Computed values

According to r2SCAN+rVV10, the etch step (*O)3Si(CH3) + HF(g) + NH3(g) → (*O)3SiF + CH4(g) + NH3(g) (HF replacing CH3, with NH3 as the proton's relay) on amorphous SiO2 functionalized with Si-CH3 at 4.1 groups per nm² (initial d(Si-O) = 1.61, 1.64, 1.66 Å and d(Si-C) = 1.84 Å at the reacting Si, 1.84 Å bond broken, cell area 1.45 nm²) (remark: one patch of a glass that a learned potential made; one site of one small amorphous model; the saddle covers only a later part of the step) has a lower bound on the transition state's imaginary frequency of 721 cm-1.
At the HSE06 on r2SCAN geometries level, an O atom (bonded to 3 Ga and 1 Zn; 3.10 Å from the defect) at interstitial H (charge -1; as a hydroxyl; nearest metals Zn at 2.5 Å, Ga at 2.8 Å, In at 2.9 Å, Zn at 3.0 Å and Ga at 3.1 Å) in amorphous InGaZnO4 (cooled at 270 K/ps) (remark: such values missed their lab check; a learned potential made the glass; metals trap two of the electrons, and in HSE06 such forms are almost never as stable as charge +1; includes a lasting rearrangement of the glass) shows a quadrupole coupling C_Q of ¹⁷O of 3.56 MHz.
According to PBEsol on HSE06 geometries, an Os interstitial in diamond cubic Si (space group Fd-3m) (charge 0, spin 1, about Td symmetry, nucleus: Si with 4 Si at 2.32 to 2.35 Å, 4.78 Å from the atom with the most spin, mean of 4 alike) has a net spin on the atom (in its Voronoi cell) of 0.011 electrons.
According to rev-vdW-DF2//r2SCAN+rVV10, the reaction HfCl4 → HfCl3* + Cl* at a full inhibitor layer of pivalic acid (bound by tBuCOOH → C5H9O2* + ½ H2; 3.8 per nm²) on clean Ru(0001) (surface cell area 1.57 nm²) (remark: not checked against measurements) has a reaction energy (from the separated reactants to the adsorbed products) of -1.32 eV.
According to HSE06 on r2SCAN+rVV10 geometries, an unsupported 6-cation-layer HfO2 (100) slab cleaved from the antipolar Pbca phase (indices in the a, b, c = 10.0, 5.2, 5.0 Å setting, adsorbate-free) (remark: not checked against measurements) has a surface energy (mean of both faces) of 2.0 J/m², an energy relative to the bulk monoclinic (P21/c) phase of 591.5 meV per cation, an energy of the crystal that it was cut from relative to the bulk monoclinic (P21/c) phase of 57.8 meV per cation and a magnitude of the difference between its faces' vacuum levels of 0.00 eV.
According to r2SCAN on r2SCAN+rVV10 geometries, a substrate-free Hf0.5Zr0.5O2 film 2 cation layers thick, cut parallel to the (101) plane of the tetragonal P42/nmc crystal (indices in the a, b, c = 3.6, 3.6, 5.2 Å setting, Hf/Zr alternating plane by plane, adsorbate-free) (remark: not checked against measurements) has a surface energy (mean of both faces) of 1.2 J/m², an energy relative to the bulk monoclinic (P21/c) phase of 967.8 meV per cation, an energy of the crystal that it was cut from relative to the bulk monoclinic (P21/c) phase of 114.1 meV per cation and a magnitude of the difference between its faces' vacuum levels of 0.04 eV.